DFT results

Tl2HgCdO4 (thallium mercury cadmium oxide) (P4/mmm, #123)
functional: r²SCAN
width of the transparency window above the lowest plasmon: 0.00 eV
bandwidth of hyperbolic dispersion: 0.19 eV
chroma in the L*a*b* color space: 15
L*: 44
a*: 9
CIELAB b*: -12

Ba2ZrWO6 (Fm-3m)
functional: r²SCAN
width of the transparency window above the lowest plasmon: 0.00 eV
chroma in the L*a*b* color space: 14
L*: 36
a*: 9
CIELAB b*: -11
smallest eigenvalue of the plasma frequency tensor: 0.77 eV

In3Se2S2 (R-3m, #166)
functional: r2SCAN+rVV10
width of the transparency window above the lowest plasmon: 0.65 eV
bandwidth of hyperbolic dispersion: 0.91 eV
chroma in the L*a*b* color space: 9
L*: 55
a*: -1
CIELAB b*: -9

K3C4S (P3m1, #156)
functional: r2SCAN+rVV10
width of the transparency window above the lowest plasmon: 1.30 eV
bandwidth of hyperbolic dispersion: 0.35 eV
chroma in the L*a*b* color space: 26
L*: 15
a*: 7
CIELAB b*: -25

Cu4Se3S (P3m1)
functional: r2SCAN+rVV10
width of the transparency window above the lowest plasmon: 0.00 eV
bandwidth of hyperbolic dispersion: 0.00 eV
chroma in the L*a*b* color space: 47
L*: 72
a*: 21
CIELAB b*: 42

Sb2O3F3 (R32, #155)
functional: r²SCAN
width of the transparency window above the lowest plasmon: 1.76 eV
bandwidth of hyperbolic dispersion: 0.20 eV
chroma in the L*a*b* color space: 49
L*: 34
a*: 41
CIELAB b*: 28

CaAlZr6N8 (R3m)
functional: r²SCAN
width of the transparency window above the lowest plasmon: 0.32 eV
bandwidth of hyperbolic dispersion: 0.26 eV
chroma in the L*a*b* color space: 75
L*: 91
a*: -7
CIELAB b*: 74

Ba3NTe (Pm-3m, #221)
functional: r2SCAN+rVV10
width of the transparency window above the lowest plasmon: 0.00 eV
bandwidth of hyperbolic dispersion: 0.00 eV
chroma in the L*a*b* color space: 14
L*: 34
a*: 9
CIELAB b*: -11

RaNbO3 (radium niobium oxide) (P63/mmc, #194)
functional: r²SCAN
width of the transparency window above the lowest plasmon: 0.00 eV
bandwidth of hyperbolic dispersion: 0.00 eV
chroma in the L*a*b* color space: 26
L*: 27
a*: 21
CIELAB b*: -16

BaSr2Hf6N9 (barium strontium hafnium nitride) (P-31m, #162)
functional: r²SCAN
width of the transparency window above the lowest plasmon: 0.00 eV
bandwidth of hyperbolic dispersion: 0.00 eV
chroma in the L*a*b* color space: 29
L*: 35
a*: 19
CIELAB b*: -22

Cu4MgLi7Ge3Si (R3m, #160)
functional: r2SCAN+rVV10
width of the transparency window above the lowest plasmon: 0.25 eV
bandwidth of hyperbolic dispersion: 0.00 eV
chroma in the L*a*b* color space: 42
L*: 46
a*: 32
CIELAB b*: -27

Na4NbO4 (sodium niobium oxide) (I-42m, #121)
functional: r²SCAN
width of the transparency window above the lowest plasmon: 0.00 eV
bandwidth of hyperbolic dispersion: 0.00 eV
chroma in the L*a*b* color space: 52
L*: 43
a*: 15
CIELAB b*: 50